According to DFT (PBEsol), YScO3 (Imma) has a formation energy of -3.60 eV/atom. According to DFT (PBE), trigonal YScAlN<sub>3</sub> (#156) has a volume of 11.6 Å³/atom. At the DFT (PBEsol) level, orthorhombic LuVHg (#42) (ε<sub>biax</sub> = -3% in the (010) plane) shows a magnetic moment of 0.00 μB/atom. According to DFT (PBEsol), tetragonal BaPbZr<sub>2</sub>O<sub>6</sub> (#123) (+3% [110] uniaxial strain) has an electron effective mass of 0.45 m_e. At the PBEsol+D3 level, a two-dimensional structure of Bi<sub>2</sub>Br<sub>2</sub>ClI<sub>3</sub> (remark: doubtful) shows an ionization potential of 6.44 eV. According to PBEsol+D3(BJ), PbSnBr6 (R3) has a formation energy of -1.03 eV/atom. According to DFT (PBEsol), rhombohedral NaVSe<sub>2</sub> (#166) has a volume of 20.2 Å³/atom. According to DFT (PBEsol), monoclinic NiCu (#12) has a volume of 10.8 Å³/atom. According to DFT (PBEsol), tetragonal Ba<sub>2</sub>TiSnO<sub>6</sub> (#123) (ε<sub>biax</sub> = -2% in the (110) plane) has an electron effective mass of 0.40 m_e. According to r2SCAN meta-GGA, monoclinic In<sub>2</sub>GaAlP<sub>4</sub> (#8) has a static dielectric constant of 11.6. According to r2SCAN meta-GGA, rock-salt CaTe (Fm-3m) (+2% uniaxial strain along [001], other dimensions held) has an energy relative to the unstrained cell of 3.276 meV/atom and a uniaxial stress, positive in tension of 1.600 GPa. According to DFT (PBEsol), LiInTaP3 (Ama2) has a volume of 22.0 Å³/atom. According to PET-OMAD-S (machine-learned potential), GaAlN2 (P2/m) has a formation energy of -0.77 eV/atom. According to PET-OMat-S (machine-learned potential), tetragonal BFN (#123) (remark: not the ground state) has a shear modulus (Hill average) of 87.53 GPa, a Young's modulus (Hill average) of 217.0 GPa, an elastic constant C11 of 273.4 GPa, an elastic constant C12 of 89.07 GPa, an elastic constant C13 of 86.13 GPa and an elastic constant C33 of 195.5 GPa. At the HSE06@PBE level, monoclinic CdSnBr<sub>4</sub> (#12) shows a theoretical band gap of 3.02 eV. At the DFT (PBE) level, trigonal Cr<sub>2</sub>MoN<sub>3</sub> (#164) (remark: doubtful: it includes the strain energy of another functional's geometry) shows a formation energy of -0.49 eV/atom. According to DFT (PBE), trigonal Ga<sub>2</sub>Al<sub>2</sub>N<sub>3</sub>As (#156) (-2% [11-20] uniaxial strain) has a theoretical band gap of 0.00 eV. At the HSE06 hybrid DFT level, Al6Sb5Bi (P-4m2) shows a theoretical band gap of 1.63 eV. According to r2SCAN+rVV10, monoclinic titanium orthosilicate (#3) (remark: doubtful) has a hole mass (harmonic mean over directions) of 2.059 m_e. According to r2SCAN+rVV10, Ru3Ir (Imm2) (+1.6% biaxial strain in the (100) plane, other dimensions held) has a density of states within about 0.2 eV of the Fermi level of 0.804 states/eV per atom and a mean Fermi velocity of 5.997 10⁵ m/s. At the optB88-vdW level, orthorhombic SnGeSe<sub>2</sub> (#36) shows a volume of 27.3 Å³/atom. According to r2SCAN meta-GGA, tetragonal lead bromide iodide (#129) has a theoretical band gap of 1.86 eV. At the DFT (PBEsol) level, K4Cl3Br (R-3m) (+2% biaxial strain in the (0001) plane) shows a lattice constant a of 4.556 Å, a lattice constant c of 42.89 Å, a density of 2.215 g/cm³, a mean distance to the nearest neighbour of 3.167 Å, a shortest distance from K to its first shell of neighbours of 3.154 Å and a longest distance from K to its first shell of neighbours of 3.257 Å. According to DFT (PBE), tetragonal dihafnium nitride (#136) (ε<sub>biax</sub> = +0.75% in the (001) plane) has a density of states within about 0.2 eV of the Fermi level of 0.408 states/eV per atom.